CaO₄Pd₃ (Pm3̄n, no. 223) by DFT (r2SCAN) => reflectance dip wavelength 540 nm, reflectivity at the bottom of the spectral dip 31 %
In2NbCl6 (P21/c) by r2SCAN+rVV10 => spacing between the uppermost valence band and the next one of like spin 0.00 eV
PtSbTb (F4̄3m, no. 216) by hybrid DFT (HSE06) (remark: 4f levels left out) => theoretical band gap Eg 0.8 eV
KBi4S6 (Cmcm) by r2SCAN+rVV10 => minimum Bi–S interatomic distance 2.59 Å, minimum K–S interatomic distance 3.09 Å
Ge₂NbNi₉ (P4/mmm, no. 123) by DFT (r2SCAN) => E_f -0.2 eV/atom
Ga₅Rh₃Y₂ (Ibam, no. 72) by DFT (r2SCAN) => intensity reflection coefficient at 450 nm 41 %, intensity reflection coefficient at 550 nm 48 %, intensity reflection coefficient at 633 nm 52 %, intensity reflection coefficient at 650 nm 53 %
Ca₄GaN₂Sn (Amm2, no. 38) by DFT (r2SCAN) => elastic constant C44 28.3 GPa, elastic constant C55 48.7 GPa, elastic constant C66 35.6 GPa
SSe₃Sn₂ (P1̄, no. 2) by hybrid DFT (HSE06) => theoretical direct band gap 1.20 eV, theoretical SOC-corrected band gap 1.07 eV, theoretical direct band gap with SOC 1.12 eV
PaS₁₂Tl₄U₃ (Im3̄m, no. 229) by r2SCAN+rVV10 => ⟨V_Bader⟩(Tl) 32.3 Å3, ⟨V_Bader⟩(Pa) 18.2 Å3, ⟨V_Bader⟩(U) 18.0 Å3, ⟨V_Bader⟩(S) 29.5 Å3
Ca2MgSn (P4/mmm) by DFT (r2SCAN) => daylight transmittance of a 10 nm film 26 %, hyperbolic bandwidth 0.40 eV, mean interband ε″ (800–2500 nm) 24
Hg₄Li₅Pb (P4/mmm, no. 123) by DFT (r2SCAN) => ⟨V_Bader⟩(Li) 3.7 Å3, ⟨V_Bader⟩(Hg) 32.9 Å3, ⟨V_Bader⟩(Pb) 38.0 Å3
AgCsS₄Sm₂ (Cmcm, no. 63) by r2SCAN+rVV10 => occupied S 3p band center relative to the valence band maximum -2.21 eV